Computed values

| crystal | case | theory | remark | result |
|---|---|---|---|---|
| amorphous oxide with a metal composition of In:Ga:Zn = 2:1:1 | O atom (bonded to 3 In and 1 Ga; 3.42 Å from the defect) at an O vacancy holding one H (charge +1; as H on metal; the missing O was bonded to 2 In and 2 Zn; nearest metals Zn at 2.0 Å, In at 2.2 Å, In at 2.2 Å, Zn at 2.5 Å and Zn at 3.5 Å) | r2SCAN meta-GGA | not checked against measurements; a learned potential made the glass; without the cell's charged background, about 0.2 eV higher per unit of positive charge; with the core hole its sign may differ | O 1s BE shift (initial state only) vs. mean O BE of the defect-free film 0.56 eV; initial-state contribution to the O 1s binding energy shift, referenced to the same atom with no defect present 0.14 eV |
| InGaZnO₄ (amorphous, low density, 5.53 g/cm³) | O atom (bonded to 1 In, 1 Ga and 1 Zn; 2.77 Å from the defect) at interstitial H (charge -1; as H on metal; nearest metals In at 1.7 Å, Ga at 2.9 Å, In at 2.9 Å, Ga at 3.4 Å and Ga at 3.5 Å) | r2SCAN meta-GGA | not checked against measurements; a learned potential made the glass; usually not the lowest form at this charge; includes a lasting rearrangement of the glass; without the cell's charged background, about 0.2 eV higher per unit of positive charge; with the core hole its sign may differ | O 1s BE shift (initial state only) vs. mean O BE of the defect-free film -0.05 eV; initial-state contribution to the O 1s binding energy shift, referenced to the same atom with no defect present -0.17 eV |
| amorphous oxide with a metal composition of In:Ga:Zn = 1:2:1 | O atom (bonded to 1 In and 3 Zn; 2.95 Å from the defect) at interstitial H (charge -1; as a hydroxyl; nearest metals Zn at 2.3 Å, Zn at 2.4 Å, Ga at 2.5 Å, In at 2.7 Å and In at 3.0 Å) | r2SCAN meta-GGA | not checked against measurements; a learned potential made the glass; metals trap two of the electrons, and in HSE06 such forms are almost never as stable as charge +1; without the cell's charged background, about 0.2 eV higher per unit of positive charge; with the core hole its sign may differ | O 1s BE shift (initial state only) vs. mean O BE of the defect-free film -0.07 eV; initial-state contribution to the O 1s binding energy shift, referenced to the same atom with no defect present -0.15 eV |
| amorphous oxide with a metal composition of In:Ga:Zn = 2:3:1 | O atom (bonded to 2 In and 1 Ga; 3.80 Å from the defect) at an O vacancy holding one H (charge +1; as H on metal; the missing O was bonded to 2 In, 1 Ga and 1 Zn; nearest metals Ga at 1.8 Å, In at 2.1 Å, Zn at 2.5 Å, In at 2.5 Å and In at 3.6 Å) | r2SCAN meta-GGA | not checked against measurements; a learned potential made the glass; without the cell's charged background, about 0.2 eV higher per unit of positive charge; with the core hole its sign may differ | O 1s BE shift (initial state only) vs. mean O BE of the defect-free film 0.01 eV; initial-state contribution to the O 1s binding energy shift, referenced to the same atom with no defect present -0.02 eV |
| amorphous oxide with a metal composition of In:Ga:Zn = 1:1:2 | O atom (bonded to 2 In and 2 Zn; 3.17 Å from the defect) at an O vacancy (charge 0; the missing O was bonded to 2 In and 2 Zn; nearest metals Zn at 1.7 Å, In at 1.8 Å, In at 2.5 Å, Zn at 2.6 Å and Zn at 3.5 Å) | r2SCAN meta-GGA | not checked against measurements; a learned potential made the glass; with the core hole its sign may differ | O 1s BE shift (initial state only) vs. mean O BE of the defect-free film 0.16 eV; initial-state contribution to the O 1s binding energy shift, referenced to the same atom with no defect present -0.04 eV |
| amorphous In-Ga-Zn oxide (In:Ga:Zn = 4:2:3) | O atom (bonded to 3 In and 1 Ga; 2.79 Å from the defect) at an O vacancy (charge +2; the missing O was bonded to 3 In and 1 Ga; nearest metals In at 2.0 Å, In at 2.4 Å, In at 2.7 Å, Ga at 2.9 Å and In at 3.2 Å) | r2SCAN meta-GGA | not checked against measurements; a learned potential made the glass; without the cell's charged background, about 0.2 eV higher per unit of positive charge; with the core hole its sign may differ | O 1s BE shift (initial state only) vs. mean O BE of the defect-free film 0.46 eV; initial-state contribution to the O 1s binding energy shift, referenced to the same atom with no defect present 0.34 eV |
| amorphous In-Zn-O with In:Zn = 1:1 | O atom (bonded to 2 In and 1 Zn; to 3 In and 1 Zn without the defect; 3.85 Å from the defect) at an O vacancy holding two H (charge 0; as two H on metals; the missing O was bonded to 2 In and 1 Zn; nearest metals Zn at 1.9 Å, In at 2.0 Å, In at 2.1 Å, In at 3.1 Å and In at 3.4 Å) | r2SCAN meta-GGA | not checked against measurements; a learned potential made the glass; includes a lasting rearrangement of the glass; with the core hole its sign may differ | O 1s BE shift (initial state only) vs. mean O BE of the defect-free film -0.33 eV; initial-state contribution to the O 1s binding energy shift, referenced to the same atom with no defect present -0.19 eV |
| non-crystalline In₂O₃ | O atom (bonded to 3 In; 2.60 Å from the defect) at interstitial H (charge -1; as H on metal; nearest metals In at 1.9 Å, In at 2.0 Å, In at 2.9 Å, In at 3.0 Å and In at 3.2 Å) | r2SCAN meta-GGA | not checked against measurements; a learned potential made the glass; usually not the lowest form at this charge; without the cell's charged background, about 0.2 eV higher per unit of positive charge; with the core hole its sign may differ | O 1s BE shift (initial state only) vs. mean O BE of the defect-free film -0.52 eV; initial-state contribution to the O 1s binding energy shift, referenced to the same atom with no defect present -0.04 eV |
| amorphous In-Ga-Zn oxide (In:Ga:Zn = 5:1:6) | O atom (bonded to 1 Ga and 2 Zn; 1.99 Å from the defect) at interstitial H (charge +1; as a hydroxyl; nearest metals Zn at 2.6 Å, Ga at 2.7 Å, Zn at 2.8 Å, Zn at 2.8 Å and In at 2.9 Å) | r2SCAN meta-GGA | not checked against measurements; a learned potential made the glass; without the cell's charged background, about 0.2 eV higher per unit of positive charge; with the core hole its sign may differ | O 1s BE shift (initial state only) vs. mean O BE of the defect-free film -0.04 eV; initial-state contribution to the O 1s binding energy shift, referenced to the same atom with no defect present 0.46 eV |
| amorphous In-Zn-O with In:Zn = 2:1 | O atom (bonded to 3 In and 2 Zn; 3.05 Å from the defect) at an O vacancy (charge 0; the missing O was bonded to 3 In; nearest metals In at 1.6 Å, In at 2.0 Å, In at 2.3 Å, In at 3.6 Å and In at 3.6 Å) | r2SCAN meta-GGA | not checked against measurements; a learned potential made the glass; it may ionize in a larger cell; with the core hole its sign may differ | O 1s BE shift (initial state only) vs. mean O BE of the defect-free film -0.11 eV; initial-state contribution to the O 1s binding energy shift, referenced to the same atom with no defect present 0.14 eV |
| non-crystalline Ga₂O₃ | O atom (bonded to 3 Ga; to 4 Ga without the defect; 2.45 Å from the defect) at interstitial H (charge -1; as H on metal; nearest metals Ga at 1.6 Å, Ga at 1.7 Å, Ga at 2.5 Å, Ga at 2.6 Å and Ga at 3.2 Å) | r2SCAN meta-GGA | not checked against measurements; a learned potential made the glass; usually not the lowest form at this charge; without the cell's charged background, about 0.2 eV higher per unit of positive charge; with the core hole its sign may differ | O 1s BE shift (initial state only) vs. mean O BE of the defect-free film -0.05 eV; initial-state contribution to the O 1s binding energy shift, referenced to the same atom with no defect present -0.36 eV |
| amorphous oxide with a metal composition of In:Ga:Zn = 1:3:2 | O atom (bonded to 1 In and 2 Ga; 2.88 Å from the defect) at interstitial H (charge -1; as H on metal; nearest metals Zn at 1.9 Å, In at 1.9 Å, Ga at 2.6 Å, In at 2.8 Å and Zn at 2.8 Å) | r2SCAN meta-GGA | not checked against measurements; a learned potential made the glass; usually not the lowest form at this charge; includes a lasting rearrangement of the glass; without the cell's charged background, about 0.2 eV higher per unit of positive charge; with the core hole its sign may differ | O 1s BE shift (initial state only) vs. mean O BE of the defect-free film -0.10 eV; initial-state contribution to the O 1s binding energy shift, referenced to the same atom with no defect present 0.07 eV |
| amorphous oxide with a metal composition of In:Ga:Zn = 2:2:1 | O atom (bonded to 2 In and 1 Zn; 1.62 Å from the defect) at interstitial H (charge -1; as a hydroxyl; nearest metals Ga at 2.3 Å, In at 2.5 Å, In at 2.7 Å, In at 2.9 Å and Zn at 3.2 Å) | r2SCAN meta-GGA | not checked against measurements; a learned potential made the glass; metals trap two of the electrons, and in HSE06 such forms are almost never as stable as charge +1; without the cell's charged background, about 0.2 eV higher per unit of positive charge; with the core hole its sign may differ | O 1s BE shift (initial state only) vs. mean O BE of the defect-free film -0.51 eV; initial-state contribution to the O 1s binding energy shift, referenced to the same atom with no defect present 0.20 eV |
| amorphous In-Ga-O with In:Ga = 3:1 | O atom (bonded to 4 In; 2.81 Å from the defect) at interstitial H (charge +1; as a hydroxyl; nearest metals In at 2.5 Å, In at 2.7 Å, In at 2.7 Å, In at 2.9 Å and In at 3.2 Å) | r2SCAN meta-GGA | not checked against measurements; a learned potential made the glass; without the cell's charged background, about 0.2 eV higher per unit of positive charge; with the core hole its sign may differ | O 1s BE shift (initial state only) vs. mean O BE of the defect-free film 0.01 eV; initial-state contribution to the O 1s binding energy shift, referenced to the same atom with no defect present 0.09 eV |
| amorphous In-Zn-O with In:Zn = 1:5 | O atom (bonded to 4 Zn; 3.86 Å from the defect) at interstitial H (charge -1; as a hydroxyl; nearest metals Zn at 2.3 Å, Zn at 2.4 Å, Zn at 2.4 Å, Zn at 2.5 Å and In at 2.8 Å) | r2SCAN meta-GGA | not checked against measurements; a learned potential made the glass; it may ionize in a larger cell; metals trap two of the electrons, and in HSE06 such forms are almost never as stable as charge +1; without the cell's charged background, about 0.2 eV higher per unit of positive charge; with the core hole its sign may differ | O 1s BE shift (initial state only) vs. mean O BE of the defect-free film 0.10 eV; initial-state contribution to the O 1s binding energy shift, referenced to the same atom with no defect present 0.00 eV |
| amorphous In-Ga-Zn oxide (In:Ga:Zn = 10:1:1) | O atom (neighbours In at 2.07 Å (which has 5 O), In at 2.15 Å (6 O), In at 2.19 Å (6 O)), defect-free, quenched sample 2 | r2SCAN meta-GGA | not checked against measurements; a learned potential made the glass | O 1s BE shift (initial state only) vs. mean O BE of the defect-free film -0.44 eV |
| amorphous In-Zn-O with In:Zn = 1:2 | O atom (bonded to 3 In and 1 Zn; 2.69 Å from the defect) at an O vacancy holding one H (charge -1; as H on metal; the missing O was bonded to 1 In and 2 Zn; nearest metals Zn at 1.8 Å, Zn at 2.0 Å, In at 2.2 Å, In at 3.2 Å and Zn at 3.3 Å) | r2SCAN meta-GGA | not checked against measurements; a learned potential made the glass; it may ionize in a larger cell; metals trap two of the electrons, and in HSE06 such forms are almost never as stable as charge +1; without the cell's charged background, about 0.2 eV higher per unit of positive charge; with the core hole its sign may differ | O 1s BE shift (initial state only) vs. mean O BE of the defect-free film 0.32 eV; initial-state contribution to the O 1s binding energy shift, referenced to the same atom with no defect present 0.20 eV |